First-principles data

| crystal | space group | case | method | result |
|---|---|---|---|---|
| SnPbSi | C2/m | same cell size and shape as SnGeSi | PBEsol | mean distance to the nearest neighbour 2.761 Å; mean distance from the Pb site to its 4 nearest neighbours 3.081 Å |
| PdSeS | P21/c | (010) plane strained biaxially by -2.4%, remaining dimensions unchanged | PBEsol | mean distance to the nearest neighbour 2.260 Å; shortest distance from Pd to its first shell of neighbours 2.304 Å; longest distance from Pd to its first shell of neighbours 2.418 Å |
| D023 HfAl3 | I4/mmm | uniaxially strained by +2% along [001], zero transverse strain | PBEsol | mean distance to the nearest neighbour 2.805 Å; shortest distance from Hf to its first shell of neighbours 2.806 Å; longest distance from Hf to its first shell of neighbours 3.010 Å |
| TlI | - | sheet, +0.5% biaxial strain in its plane | PBE | mean distance to the nearest neighbour 3.332 Å; height between the outermost atoms 3.334 Å; shortest distance from Tl to its first shell of neighbours 3.332 Å; longest distance from Tl to its first shell of neighbours 3.559 Å |
| Hf2ZrNbO8 | Amm2 | uniaxially strained by +1.5% along [100], zero transverse strain | PBEsol | mean distance to the nearest neighbour 2.063 Å; shortest distance from Zr to its first shell of neighbours 2.083 Å; longest distance from Zr to its first shell of neighbours 2.363 Å |
| NbPO5 | P4/nmm | +6.75% shear deformation between [001] and [100] | PBE | mean distance to the nearest neighbour 1.603 Å; shortest distance from O to its first shell of neighbours 1.540 Å; longest distance from O to its first shell of neighbours 1.759 Å |
| MnP-type PdGe | - | uniaxially strained by +1% along [100], zero transverse strain | PBE | mean distance to the nearest neighbour 2.525 Å; shortest distance from Ge to its first shell of neighbours 2.525 Å; longest distance from Ge to its first shell of neighbours 3.008 Å |
| HfTiS2Se2 | - | sheet, +3% biaxial strain in its plane | PBE | mean distance to the nearest neighbour 2.532 Å; height between the outermost atoms 2.928 Å; shortest distance from Hf to its first shell of neighbours 2.537 Å; longest distance from Hf to its first shell of neighbours 2.707 Å |